Computed values

Within PBEsol + Landauer transport, asymmetric Σ75 boundary between bcc Mo grains with (3 -4 0) and (2 -11 10) boundary planes, misorientation 52.2°, with an interstitial F atom (site ranked 2 of 129 from the most stable by a learned potential, 0.67 solute atoms per nm²) (remark: the same calculation in r2SCAN missed its lab check on pure metals' clean boundaries) is found to have a RA_doped − RA_clean of 0.036 fΩ m², an area-normalized resistance of 0.942 fΩ m², a mean reflection coefficient for electrons arriving from the (3 -4 0) grain of 53.7 %, a mean reflection coefficient for electrons arriving from the (2 -11 10) grain of 53.1 % and a Landauer conductance per unit area of 0.5666 ×10¹⁵ S/m².
Within HSE06, N_O in the TiN(001)/a-Al2O3/TiN(001) stack with 5.2 excess O per nm² (1.9 Å from the electrode's outer plane at interface 1, at a site bonded to 2 Al + 1 Ti, 8.6×10¹³ per cm²) (remark: one site in one model) is found to have an electron transfer to the electrode from the defect (QTAIM/Bader), number of electrons of -0.24 and a Bader charge of the N atom of -1.81 e.
substrate-free 1L-GaSe with one adsorbed Se atom was studied in HSE06 (remark: the same atoms are lower as another defect; not checked against measurements), where its uncharged defect formation energy with solid selenium as the reservoir equals 1.51 eV, its neutral-state formation energy at the Ga-rich chemical potential limit equals 2.93 eV and its neutral-state formation energy at the Se-rich chemical potential limit equals 1.51 eV.
FeB-type HfSi (space group Pnma) (r2SCAN structure, axes b < c < a) was studied in r²SCAN+SOC + Boltzmann transport with a constant relaxation time (remark: the same calculation in r2SCAN missed its lab check on Hall coefficients for a constant mean free path), where its ordinary Hall coefficient R_0 at 295 K in a weak field parallel to a (negative for electron-like carriers) equals -34.9 ×10⁻¹⁰ m³/C, its ordinary Hall coefficient R_0 at 295 K in a weak field parallel to b (negative for electron-like carriers) equals -39.6 ×10⁻¹⁰ m³/C, its low-field ordinary Hall coefficient R_H at 295 K for B ∥ c equals -11.0 ×10⁻¹⁰ m³/C and its ordinary Hall coefficient R_0 in the weak-field limit at 295 K, averaged over directions (negative for electron-like carriers) equals -28.5 ×10⁻¹⁰ m³/C.
The reaction O-[C4H12NSi]* + MoCl5 → O-MoCl4* + [C4H12NSi]Cl at a full inhibitor layer of bis(dimethylamino)dimethylsilane (bound by SiMe2(NMe2)2 + H* → SiC4H12N* + C2H7N; 1.8 per nm²), less one molecule per cell, on a-Al2O3 with an OH site density of 7.2 sites/nm² (1.11 nm² cell, gas at 10 Pa) was studied in transition-state theory on r²SCAN+rVV10 (remark: not checked against measurements; an unconfirmed saddle; one patch of a glass that a learned potential made; other bonds change too; the slab has a lower form; with estimated vibrations), where its log10(net TOF / s⁻¹) at 250 °C, without competing reactions equals 3.9, its log10(net TOF / s⁻¹) at 400 °C, without competing reactions equals 4.1 and its log10(net TOF / s⁻¹) at 550 °C, without competing reactions equals 3.8.
Within r2SCAN, an O atom (bonded to 2 In, 1 Ga and 1 Zn; 3.44 Å from the defect) at an O vacancy (charge +2; the missing O was bonded to 1 In and 2 Ga; nearest metals Ga at 1.6 Å, Ga at 2.1 Å, In at 2.3 Å, In at 3.3 Å and Zn at 3.6 Å) in amorphous InGaZnO4 cooled from the melt at 270 K/ps (remark: such values missed their lab check; a learned potential made the glass; includes a lasting rearrangement of the glass) is found to have a ¹⁷O NMR quadrupolar coupling parameter C_Q of -3.18 MHz and an EFG asymmetry parameter η of 0.66.
Within LC-ωPBE-D3(BJ)/SMD//B3LYP-D4, water attack facilitated by NH3(aq) on the SiN_x model cluster Si(NH2)3-NHSiH3 with rupture of the Si–N bond (3 further explicit waters, etchant at 1 mol/L, associative path) (remark: this method missed its lab check; ωB97M-V's Si-N barriers are far below those from measured etch rates) is found to have a ΔG‡ at 25 °C (maximum rise in G from the reactants or any prior minimum) of 65.6 kJ/mol and a log10 of the Eyring rate constant per bond (s⁻¹) at 25 °C and 1 M etchant of 1.3.
A surface Ru atom (bonded to O and 9 Ru, and to Mo of the adsorbate; 1.2 Å below the adsorbate-free surface's top heavy atom) beside intact adsorbed Mo(NMe2)4 on (0001) face of ruthenium with 25% of its hcp hollows filled by oxygen in a 2×2 superstructure (coverage 0.99 per nm²) was studied in PBEsol ΔSCF on r²SCAN+rVV10 geometries (remark: its lab check passed, but had no case like this; partly dissociated, with a bond stretched by over 18%), where its Ru 3d5/2 binding energy (referenced to the Fermi level, calibrated to one measured line) equals 280.13 eV and its Ru 3d5/2 BE shift from the substrate signal equals 0.13 eV.
Within binary-encounter-Bethe (BEB) theory on Hartree-Fock orbitals with an ωB97M-V threshold, gaseous NbF5(CO) (name: carbonylpentafluoroniobium) (remark: not checked against measurements; its ionization threshold is unsure; Hartree-Fock's electronic state may differ from DFT's) is found to have an electron-impact ionisation rate coefficient for Maxwellian electrons at kT = 2 eV of 1e-17 m³/s, an electron-impact ionisation rate coefficient for Maxwellian electrons at kT = 3 eV of 2.3e-16 m³/s, an electron-impact ionisation rate coefficient for Maxwellian electrons at kT = 5 eV of 3.4e-15 m³/s and an electron-impact ionisation rate coefficient for Maxwellian electrons at kT = 10 eV of 3.4e-14 m³/s.
Within r²SCAN+rVV10, acetylacetone (enol) adsorbed on Si(111), with one H on each top Si atom (coverage 0.87 per nm², intact) (remark: at best metastable, as a reacted form is lower in r2SCAN+rVV10) is found to have a smallest interatomic distance between non-bonded adsorbate C and surface H atoms of 2.74 Å.
the gas-phase dissociative electron attachment e⁻ + PClBr2 → PBr2 + Cl⁻ was studied in ωB97M-V//ωB97X-D3(BJ) (remark: not checked against measurements), where its thermochemical threshold at 0 K equals -0.32 eV.
Within r²SCAN + a Boltzmann size-effect model, γ-TiCu (space group P4/nmm, No. 129) (averaged over orientations, single crystal with fully diffuse surfaces) (remark: not checked against measurements; its bulk resistivity comes from a calculation that missed its lab check) is found to have an electrical resistivity as a 5 nm thin film at 295 K of 31.0 uOhm cm, an electrical resistivity as a 10 nm thin film at 295 K of 25.1 uOhm cm, an electrical resistivity as a 20 nm thin film at 295 K of 22.2 uOhm cm and an electrical resistivity as a 50 nm thin film at 295 K of 20.5 uOhm cm.
Within rev-vdW-DF2 on r²SCAN+rVV10 geometries, the reaction Si-O + H2O → Si-OH + H-O of one molecule with one Si-O bond in amorphous Na2Si2O5 (at one 1.58 Å bond picked as typical, with the attacked Si bonded to 4 O, and the leaving O to 1 Si and 3 Na at angles of 92°, 108° and 132° to the bond) (remark: barely checked against measurements; a learned potential made the glass; other bonds change too; probably about 0.2 eV too low, to judge by coupled cluster on molecules; the search is unsure in glasses with a metal; the attacked bond doesn't fully break) is found to have a transition-state energy relative to the gas-phase molecule and pristine glass of 1.11 eV.
cubic Li2AuGa (space group F-43m, No. 216) was studied in LAK (remark: not checked against measurements), where its product of bulk resistivity and electron mean free path, ρ₀λ, for constant mean free path equals 8.93 ×10⁻¹⁶ Ω m².
gaseous AlCpMe2 (name: (cyclopentadienyl)dimethylaluminium) was studied in ωB97X-D3(BJ), where its Al Hirshfeld charge equals 0.50 e, its Hirshfeld charge on the Cp ligand equals -0.06 e and its charge per CH3 ligand (Hirshfeld) equals -0.22 e.
the gas-phase dissociative electron attachment e⁻ + Si(OEt)4 → Si(OEt)3⁻ + OEt was studied in r²SCAN-D4//ωB97X-D3(BJ) (remark: not checked against measurements; a structure keeps a stray imaginary mode), where its thermochemical threshold at 0 K equals 3.67 eV.
Within PBEsol on r²SCAN+rVV10 geometries, a SrTiO3–CaZrO3 perovskite superlattice with (001) orientation (1 and 1 cation planes in turn, stress-free, space group Pc, pseudocubic axes a ≤ b) (remark: this method missed its lab check) is found to have a clamped-ion permittivity ε_∞,a of 5.12, a clamped-ion permittivity along the b axis of 5.12 and a c-axis electronic dielectric constant of 5.19.
Within ωB97M-V/SMD//B3LYP-D4 with 12 explicit outer waters, the dication [La(HO2)(H2O)7]²⁺ in water (capped square antiprismatic, singlet, ligand bound by 1 O and 1 OH, protonated at coordinated O; ligand, in any protonation state: peroxide) is found to have a combined IAO charge of all outer-sphere H2O molecules of 0.35 e.
the gas-phase dissociative ionization e⁻ + Ru(allyl)I(CO) → Ru(allyl)(CO)⁺ + I + 2 e⁻ was studied in B2GP-PLYP-D3(BJ)//ωB97X-D3(BJ) (remark: not checked against measurements), where its thermochemical threshold at 0 K equals 10.09 eV.
Mg/Hf co-substituted wurtzite AlN with cation-site fractions of 8.33% Mg and 8.33% Hf ((0001) film at +2% biaxial strain, one quasi-random Al40Mg4Hf4N48 cell) was studied in PBEsol (remark: the same calculation in r2SCAN+rVV10 missed its lab check), where its kt2 (electromechanical coupling) equals 21.4 %.
the MgO(100)-supported Ru_5 cluster (bare support) (lowest form found, unreacted with the surface) was studied in PBEsol (remark: the same calculation in r2SCAN+rVV10 missed its lab check), where its per-atom dissociation energy of the supported cluster into isolated adatoms equals 2.99 eV, its energy required to detach a single atom from the cluster onto the bare surface as an isolated adatom equals 4.32 eV, its formation energy per metal atom (reference: bulk metal) equals 3.10 eV, its E_b/n relative to isolated gas-phase atoms (positive = bound) equals 4.67 eV and its energy to split into supported clusters of 3 and 2 atoms equals 5.41 eV.
Within PBEsol on r²SCAN+rVV10 geometries, a freestanding (101)-oriented tetragonal ZrO2 (P42/nmc) thin film with a thickness of 6 cation layers (indexed on a 3.6 × 3.6 × 5.2 Å cell, bare, doped with 1 Sr for Zr and 1 O vacancy per 45 Å² cell, dopants in the second cation layer) (remark: not checked against measurements) is found to have a solution energy E_sol referenced to NaCl-type SrO and monoclinic ZrO2 of -0.674 eV per Sr and a change in E_vac(dopant side) − E_vac(far side) due to doping of -0.78 eV.
the polar dissociation of an isolated Ir(O)H2 molecule to Ir(O)H⁺ and H⁻ by electron impact was studied in PBE0-D3(BJ)//ωB97X-D3(BJ) (remark: not checked against measurements), where its thermochemical threshold at 0 K equals 11.57 eV.
Within r2SCAN, an In atom (bonded to 6 O; 3.43 Å from the defect) at interstitial H (charge -1; as H on metal; nearest metals Zn at 1.7 Å, In at 2.0 Å, In at 2.6 Å, Zn at 3.0 Å and Ga at 3.1 Å) in amorphous mixed oxide of indium, gallium and zinc in the atomic proportions 1:2:1 (remark: such values missed their lab check, which had only other elements; a learned potential made the glass; usually not the lowest form at this charge) is found to have a ¹¹⁵In NMR quadrupolar coupling parameter C_Q of -267 MHz and an EFG asymmetry parameter η of 0.82.